According to PBEsol ΔSCF on HSE06+D3(BJ) geometries, an O atom (bonded to 1 H at 0.98 Å and 2 Hf at 2.11 to 2.12 Å; bonded to the added H; 6.4 Å into the amorphous HfO2 from the interface) at interstitial H (charge +1; 5.9 Å into the amorphous HfO2 from the interface) in a stack of 1L MoS<sub>2</sub> covered by amorphous HfO<sub>2</sub> (remark: atoms' shifts narrowly missed their lab check; one small model of the interface) has an O 1s core-level shift with respect to the mean binding energy in the interior of a-HfO<sub>2</sub> without the defect of 1.48 eV, an O 1s core-level shift in the initial-state approximation, relative to the average for atoms inside the amorphous HfO<sub>2</sub> in the absence of the defect of 0.79 eV and a ΔBE(O 1s), final-state component, w.r.t. avg. BE inside defect-free a-HfO<sub>2</sub> of 0.69 eV.
At the r2SCAN level, a Ge vacancy near the SiO<sub>2</sub>/Si<sub>0.75</sub>Ge<sub>0.25</sub>(001) interface (Si<sub>0.75</sub>Ge<sub>0.25</sub> strained to Si) (d<sub>int</sub> = 2.1 Å in Si<sub>0.75</sub>Ge<sub>0.25</sub> (interface #1), 1NN shell: 1 Ge, 3 Si) (remark: one site in one model; the defect moves or rebonds away from this site; includes a wider rearrangement of the stack; a lower state of another sort isn't counted; the same calculation in HSE06 missed its lab check) shows a spacing of the (q/q−1) and (q+1/q) charge transition levels, U_eff = ε(q/q−1) − ε(q+1/q), at q = 0 of 0.83 eV and a spacing of the (q/q−1) and (q+1/q) charge transition levels, U_eff = ε(q/q−1) − ε(q+1/q), at q = -1 of 0.10 eV.
According to r2SCAN, B<sub>i</sub> migration in TiSi (titanium silicide) (space group Pnma) (at the top of the highest barrier on the 3D diffusion pathway, 3 Si and 2 Ti neighboring B) has an energy ħω of the lower of the two B modes transverse to the diffusion path (frozen lattice) of 87 meV and a vibrational quantum of B for the higher of two modes orthogonal to the reaction coordinate (rigid host) of 101 meV.
At the rev-vdW-DF2 level, an ordered monolayer of the phosphonic acid C18H39O3P (R-PO(OH)2 → RPO3H* + H*, R = octadecyl, H* on a surface anion) on bare rutile SnO2(110) (areal density 4.66 nm⁻², 2-molecule supercell) (remark: not checked against measurements; sensitive to the slab's thickness; not every molecule is bonded to the surface; protons moved, so the layer isn't quite the equation's product) shows a monolayer formation energy per molecule from the uncoated substrate and the vapor (negative values favorable) of -3.99 eV and a grafting energy per unit area from the vapour onto the ungrafted surface (negative = favourable) of -18.6 eV/nm².
According to r2SCAN+rVV10//rev-vdW-DF2, HCN* on Al-terminated RuAl(100) (remark: the same calculation in rev-vdW-DF2 missed its lab check on binding energies) has an adsorption free energy in the harmonic approximation at 200 °C and 10 Pa of -0.37 eV, an adsorption free energy in the harmonic approximation at 300 °C and 10 Pa of -0.10 eV and an adsorption free energy in the harmonic approximation at 400 °C and 10 Pa of 0.16 eV.
According to DD-PBE0 + transition-state theory with r2SCAN prefactors, interstitial H in amorphous In-Ga oxide (In:Ga = 1:1) (180-atom sample no. 4) (remark: a learned potential made the glass; the activation energy is too high, to judge by measurements) has an activation energy for defect diffusion (charge +1, 100–400 °C) of 1.33 eV and a log D<sub>0</sub> (base 10, D<sub>0</sub> in cm²/s) from the Arrhenius relation D = D<sub>0</sub> exp(-E<sub>a</sub>/kT), q = +1, 100 to 400 °C of -1.0.
At the rev-vdW-DF2 level, CHCCHCC on the Sc/Si-terminated ScSi(010) surface (c < a < b setting) shows a d(C_ads–Sc_surf), shortest of 2.25 angstrom, a d(C_ads–Si_surf), shortest of 1.99 angstrom, a longest carbon-carbon bond length in the adsorbate of 1.43 angstrom and a largest C-H bond length inside the adsorbate of 1.13 angstrom.
At the harmonic transition-state theory on rev-vdW-DF2 level, the reaction Ir(EtCp)(cod)* → Ir(cod)* + (EtCp)* on Ir(111) precovered with 3.7 NH per nm² (1.61 nm² cell, cod: 1,5-cyclooctadiene) (remark: this method missed its lab check on clean surfaces' barriers; the search may have missed a lower arrangement of the layer; any barrier to entering the layer is left out; the saddle is mainly another motion than the bond's breaking; may be too fast, as any rise to the separated fragments isn't counted) shows a log10 of the reactive sticking probability at 300 °C, assuming no blocking by the layer of -7.3.